DFT results

We ran hybrid DFT (HSE06) on the Ba_Hf-W_Hf complex in monoclinic HfO₂ in P2₁/c (charge +1, spin 1/2, about C1 symmetry, nucleus: Hf with 7 O at 2.00 to 2.79 Å, 2.79 Å from the atom with the most spin) (remark: a lower, rearranged state exists; the isotropic part lacks core polarization) and found that its principal ¹⁷⁷Hf hyperfine value (smallest in size) is -13.7 MHz, its principal ¹⁷⁷Hf hyperfine value (middle in size) is -14.6 MHz and its principal ¹⁷⁷Hf hyperfine value (largest in size) is -14.9 MHz.

When the point defect Ag_Hf in HfZrO₄ in Pc (polar orthorhombic phase, Hf and Zr in alternate (001) planes, charge +1, spin 1, about C1 symmetry, nucleus: Hf with 7 O at 2.03 to 2.24 Å, 2.24 Å from the atom with the most spin) is calculated with hybrid DFT (HSE06) (remark: hardly checked against measurements for such a metal; a lower, rearranged state exists; the isotropic part lacks core polarization), the principal ¹⁷⁷Hf hyperfine value (smallest in size) is -6.38 MHz, the principal ¹⁷⁷Hf hyperfine value (middle in size) is -6.52 MHz and the principal ¹⁷⁷Hf hyperfine value (largest in size) is -7.18 MHz.